Calculated properties

Formula, Symmetry, System, Theory, Remark, Result
Fe2ZrSi2 (iron zirconium silicide), "I4/mmm, no. 139", +1.2% biaxial strain in the (001) plane, GGA-PBEsol, -, strain component in the direction normal to (001) -1.260 %
Al3As2Sb, P3m1, +0.5% biaxial strain in the (10-10) plane, GGA-PBEsol, without LO-TO splitting, top zone-centre optical mode 364 cm-1
CaY, Pm-3m, -, GGA-PBE, -, ρ 2.995 g cm⁻³; avg. NN distance rNN 3.595 Å; lattice parameter along the a axis 4.151 Å; average of the 8 shortest interatomic distances from the Ca site 3.595 Å
LaNbSe6 (lanthanum niobium selenide), -, sheet, r²SCAN, -, calculated bandgap energy 0.00 eV
MgCdZn2O4 (magnesium cadmium zinc oxide), "Amm2, no. 38", -0.8% uniaxial strain along [010], r²SCAN, -, harmonic mean of the directional hole effective masses 0.678 m0
TaSi3C4, "P3m1, no. 156", -, GFN1-xTB (tight binding), without LO-TO splitting, top zone-centre optical mode 784 cm-1
Ta3VSe8 (tantalum vanadium selenide), "P3m1, no. 156", -, MACE-MPA-0 (machine-learned potential), doubtful: it includes the strain energy of another functional's geometry, E_form -0.77 eV/atom
NaDyPd6O8 (sodium dysprosium palladium oxide), "Pm-3, no. 200", -, GGA-PBEsol, -, magnetic moment per atom 0.31 μB per atom
WMoN2, P3m1, +1.5% biaxial strain in the (11-20) plane, SevenNet-0 (machine-learned potential), -, "strain energy 7.174 meV atom⁻¹; average in-plane normal stress (+ tensile, − compressive) 6.490 GPa"
WMoS4 (tungsten molybdenum sulfide), -, sheet, rev-vdW-DF2, -, E_vac − E_VBM 5.86 eV
InGaAlN3 (indium gallium aluminum nitride), "Cm, no. 8", -, PET-OMAD-S (machine-learned potential), -, lowest optical phonon frequency at Γ (imaginary shown as negative) 85.82 cm-1
Mo4AlS8 (molybdenum aluminum sulfide), "F-43m, no. 216", -, GGA-PBEsol, doubtful, average of the 4 shortest interatomic distances from the Al site 2.269 Å